{"compound": "t-ZrO₂ (110) slab in vacuum (P42/nmc, 6 cation layers)", "system": "planes indexed using lattice constants 3.6, 3.6, 5.2 Å, after adsorption of 1 NH₃ on each face of the 26 Å² cell", "method": "LDA on r2SCAN+rVV10 geometries", "remark": "not checked against measurements; it may have no barrier to the lower form; sensitive to the arrangement of H; only metastable", "magnitude of the difference between its faces' vacuum levels [eV]": 0.04}
{"compound": "freestanding Hf₀.₅Zr₀.₅O₂ membrane with (001) faces and 6 cation layers, derived from the monoclinic P21/c polymorph", "system": "Hf/Zr alternating plane by plane, after adsorption of 4 H₂O per side per 27 Å² cell", "method": "r2SCAN on r2SCAN+rVV10 geometries", "remark": "not checked against measurements; some molecules are loosely bound and turn easily; sensitive to the arrangement of H", "magnitude of the difference between its faces' vacuum levels [eV]": 1.43}
{"compound": "a free-standing (-101) film of 8 cation layers cut from monoclinic (P21/c) HfO2", "system": "with 2 H2O taken up on each face per 35 Å² cell", "method": "r2SCAN+rVV10", "remark": "not checked against measurements; sensitive to the arrangement of H", "magnitude of the difference between its faces' vacuum levels [eV]": 0.00, "change in ionisation energy from the bare film (from the bulk band edge, mean of both faces) [eV]": -0.49}